Crystal, Symmetry, Case, Theory, Remark, Result
gaseous Ti(OMe)4, -, name: tetramethoxotitanium, ωB97X-D3(BJ), -, zero-point energy 4.557 eV
Ir(111) with 8.8×10¹⁴ cm⁻² F adsorbed on the terrace, -, "etch step *IrF4 + *F → IrF5(g) (the Ir is an adatom, and takes F from the terrace), lateral cell area of 1.02 nm²", RPBE//r2SCAN+rVV10, not checked against measurements; its electronic state is in doubt; the initial surface has a lower form, "ΔEr for forming the adsorbed products, before they desorb 0.28 eV"
clean Cu(111) surface, -, "reaction [C4H9S]* + Ru(EtCp)2 → EtCp* + [C4H9S]Ru(EtCp) (Ru(EtCp)2 = bis(ethylcyclopentadienyl)ruthenium) at a full inhibitor layer of butanethiol (bound by BuSH → C4H9S* + ½ H2; 6.1 per nm²), less one molecule per cell,, lateral cell area: 1.48 nm²", r2SCAN+rVV10, "an inhibitor lifts off the surface, over an unknown barrier; an unconfirmed saddle; includes a rearrangement of the surface", Bader charge of the reacting Cu atom at the transition state 0.09 e; Bader charge of the reacting S atom at the transition state -0.38 e; Bader charge of the reacting Ru atom at the transition state 0.73 e
non-crystalline InGaZnO₄, -, "O atom (neighbours Zn at 1.90 Å (which has 4 O), Zn at 2.01 Å (4 O), In at 2.09 Å (5 O), In at 2.12 Å (6 O); 3.67 Å from the defect) at an O vacancy holding one H (charge +1; as H on metal; the missing O was bonded to 2 Ga and 2 Zn; nearest metals Zn at 1.7 Å, Ga at 1.7 Å, Ga at 2.3 Å, Zn at 2.6 Å and Zn at 3.6 Å)", LAK on r2SCAN geometries, such values missed their lab check; a learned potential made the glass, C_Q(¹⁷O) 0.96 MHz; asymmetry parameter η of the electric field gradient tensor 0.88
α-quartz SiO2, P3221, "F on O's site next to a vacancy of O, charge +1", r²SCAN, such values missed their lab check, "initial-state O 1s BE shift vs. pristine bulk (one atom, 2.0 Å from defect center) 1.40 eV; initial-state O 1s BE shift vs. pristine bulk (one atom, 2.2 Å from defect center) 1.49 eV; initial-state O 1s BE shift vs. pristine bulk (one atom, 2.6 Å from defect center) 1.00 eV; initial-state O 1s BE shift vs. pristine bulk (one atom, 2.9 Å from defect center) 0.95 eV; initial-state O 1s BE shift vs. pristine bulk (one atom, 3.1 Å from defect center) 0.66 eV; initial-state O 1s BE shift vs. pristine bulk (one atom, 3.2 Å from defect center) 1.40 eV"
"orthorhombic Pca2_1 ZrO₂ doped with Si on 3.12% of the cation sites, with uncompensated vacancies on 3.12% of the O sites", -, "stress-free, one Zr₃₁SiO₆₂ SQS, homogeneous ferroelectric reversal along the tetragonal-mediated path", r2SCAN+rVV10, -, anion switching displacement relative to the cations (mean) 0.550 Å; effective charge of an anion over its travel -1.96 e
a free-standing (100) film of 5 cation layers cut from antipolar orthorhombic (Pbca) ZrO2, -, "indexed on a 10.1 × 5.3 × 5.1 Å cell, bare", r2SCAN on r2SCAN+rVV10 geometries, not checked against measurements; it may have no barrier to the lower form; only metastable, γ_surf (mean of both faces) 1.93 J/m2; relative energy ΔE referenced to monoclinic P21/c bulk 686.0 meV per cation; size of the vacuum-level shift from one face to the other 0.06 eV
gas-phase dissociation ZnMe(CF3) → ZnMe + CF3, -, -, PBE0-D3(BJ)//ωB97X-D3(BJ), not checked against measurements, BDE at 0 K 3.02 eV
"amorphous multicomponent oxide with In, Ga and Zn cations in a mole ratio of 1:1:4", -, "Zn atom (bonded to 4 O; 3.31 Å from the defect) at an O vacancy holding one H (charge -1; as H on metal; the missing O was bonded to 1 Ga and 2 Zn; nearest metals Zn at 1.6 Å, Zn at 1.7 Å, Zn at 2.1 Å, Zn at 2.2 Å and Zn at 3.3 Å)", r²SCAN, "such values missed their lab check; a learned potential made the glass; it may ionize in a larger cell; metals trap two of the electrons, and in HSE06 such forms are almost never as stable as charge +1; includes a lasting rearrangement of the glass", nuclear quadrupole coupling constant C_Q of ⁶⁷Zn 20.9 MHz; asymmetry parameter η of the electric field gradient tensor 0.65
Ce-doped tetragonal Hf₀.₅Zr₀.₅O₂ (P42/nmc) with 6.25% of the cation sites substituted, -, "lattice-matched to the polar phase's (111) plane under +3% biaxial strain, own minimum-energy orientation, cation disorder from a single Hf₁₅Zr₁₅Ce₂O₆₄ SQS", PBEsol, "not checked against measurements; the tetragonal cell is distorted, and is tetragonal only on average", one third of the trace of the optical dielectric tensor 5.47
O(2×2)/Ru(0001) surface with hcp-site O at 1/4 ML coverage, -, "F atom (bonded to Ta, and to Ru of the surface) of intact adsorbed TaF5, θ = 0.99 nm⁻²", PBEsol ΔSCF on r2SCAN+rVV10 geometries, "its lab check passed, but had no case like this", "F 1s binding energy (referenced to the Fermi level, calibrated to one measured line) 684.51 eV"
removal of one bromine atom from an isolated AlOBr molecule to leave AlO, -, -, CCSD(T)//ωB97X-D3(BJ), not checked against measurements, BDE at 0 K 3.73 eV
one V atom on free-standing monolayer 1H-MoS2 with one S vacancy in the upper face, -, -, r2SCAN+rVV10, this method missed its lab check, "depth of the deepest binding site below the free-atom energy (positive if bound) 4.15 eV; relative energy of the permeation transition state (reference: isolated atom) -0.70 eV; energy relative to bulk V at its deepest site 0.76 eV; saddle-point energy for V permeation through the sheet, relative to bulk V 4.21 eV; lowest-energy-site energy with respect to an adatom on the pristine monolayer -1.71 eV; energy of the penetration transition state referenced to the adatom on the pristine sheet 1.74 eV"
"slab model of the monoclinic HfO₂ (1̄01) surface (P21/c, free-standing, 8 cation layers)", -, "35 Å² surface cell, 3 HCl added to each of the top and bottom faces", r2SCAN+rVV10, not checked against measurements, mean Bader charge qB of μ_3-O at the surface -1.29 e; average metal–H₂O bond length of surface μ_1-H₂O 2.20 Å; average Bader charge on surface H₂O species coordinated to 1 metal atom 0.05 e
"gallium-doped Al₀.₇₅Sc₀.₂₅N, rocksalt phase, doping level 16.7% of cation sites", -, "cell and ions relaxed to zero stress, single Al₂₈Sc₁₂Ga₈N₄₈ SQS cell", HSE06 on r2SCAN+rVV10 geometries, this method missed its lab check, calculated E_gap (counting any defect levels) 3.17 eV
bcc Mo Σ13 (510)[001] symmetric tilt grain boundary containing F, -, A = 0.76 nm² per solute, RPBE, only its sign in r2SCAN was checked against measurements, "Rice-Wang change in cleavage work per impurity atom (negative when embrittling), impurity left in place on cleavage -2.83 eV"
H₂PO₄⁻ attack on a Si(OH)F₂-OSiH₃ cluster representing SiO₂ with Si–O bond rupture in aqueous medium, -, "microsolvated by 3 extra waters, 1 mol/L etchant, associative route", PBE0-D3(BJ)/SMD//B3LYP-D4, this method missed its lab check, "ΔG‡(25 °C, largest rise from reactants or any earlier minimum) 32.9 kJ/mol; base-10 logarithm of the per-bond Eyring rate in s⁻¹ at 25 °C and an etchant concentration of 1 mol L⁻¹ 7.0"
one Ne atom on free-standing pristine monolayer 1H-WS2, -, at the transition state for passing through, r2SCAN+rVV10, -, largest harmonic wavenumber from the guest-only partial Hessian (sheet frozen) 494 1/cm; 2nd highest guest harmonic frequency in the rigid-sheet approximation 483 1/cm; real wavenumber along the path with the sheet held still 202 cm-1
amorphous oxide of In and Ga in the atomic ratio 1:1, -, "In atom (with a share of the trapped electrons; neighbours O at 2.07, 2.21, 2.31 and 2.58 Å; nearest metal Ga at 2.70 Å; 2.06 Å from the defect) at an O vacancy holding one H (charge -1; as H on metal; the missing O was bonded to 4 In; nearest metals In at 2.1 Å, In at 2.3 Å, In at 2.3 Å, In at 2.6 Å and Ga at 3.1 Å)", r²SCAN, "not checked against measurements; a learned potential made the glass; it may ionize in a larger cell; metals trap two of the electrons, and in HSE06 such forms are almost never as stable as charge +1; without the cell's charged background, about 0.2 eV higher per unit of positive charge; with the core hole its sign may differ", initial-state chemical shift of the In 1s binding energy from its mean in the defect-free film -0.43 eV; initial-state indium 1s core-electron binding energy minus that of the same atom without the defect -0.37 eV
"polar orthorhombic HfO₂ doped with 25% Zr (cation-site basis), dopant-ordered by filling adjacent cation planes perpendicular to the Pca2_1 c axis in turn", -, "Hf₂₄Zr₈O₆₄ cell at zero stress, coherent polarization reversal via the tetragonal structure", r2SCAN+rVV10, not checked against measurements, "ΔEsw (switching barrier) 73.4 meV per formula unit; energy of the switched state relative to the initial state, with the dopant sites unchanged 0.0 meV per formula unit; ½ΔP on switching, c-axis component 53.8 μC/cm²"
gas-phase reaction SiBr3N(CH3)2 → SiBr2N(CH3)2 + Br, -, -, a collision-limit estimate on ωB97M-V//PBE0-D3(BJ) with Lindemann falloff, not checked against measurements, "log₁₀ kub (s⁻¹), upper bound at T = 300 °C and p(N₂) = 100 Pa -16.8"
reaction 3/4 CoSi(s) + SiH3Cl(g) → 3/4 CoSi2(s) + 1/4 SiCl4(g) + 3/2 H2(g), -, -, RPBE//rev-vdW-DF2, not checked against measurements, electronic contribution to the reaction energy -0.12 eV; Gibbs free energy of reaction at 200 °C and 1 bar partial pressure of each gas -0.45 eV; Gibbs free energy of reaction at 300 °C and 1 bar partial pressure of each gas -0.51 eV; Gibbs free energy of reaction at 400 °C and 1 bar partial pressure of each gas -0.57 eV
hydroxylated (0001) surface of hexagonal La₂O₃ with 10.0 OH groups per nm², -, "Si atom (in C3H9Si; bonded to 3 C, and to O of the surface) of the adsorbed product of the step O-H* + SiMe3(NMe2) → O-SiMe3* + HNMe2, θ = 0.83 nm⁻²", r2SCAN on r2SCAN+rVV10 geometries, "one of several forms of this termination; the surface is metastable, as it has a lower form; the product may have lower forms; a little less sure, as it converged slowly", "Bader charge on Si in the core-hole state, including the charge of the hole 2.28 e; ΔN_Bader of the adsorbate (core-hole state minus ground state, overestimates charge transfer) 0.26"
"fluorinated β-Ga2O3(010), with 11.6 F per nm²", -, "ligand transfer F* + CCl4 → Cl* + CFCl3, which hands Cl to a top Ga atom (originally bonded to 3 F and 2 O), 1.37 nm² cell", HSE06-D3(BJ)//r2SCAN+rVV10, "not checked against measurements; includes a rearrangement after desorption; the ligand ends on another atom; the surface is metastable, as it has a lower form", E_des of the gaseous product -0.07 eV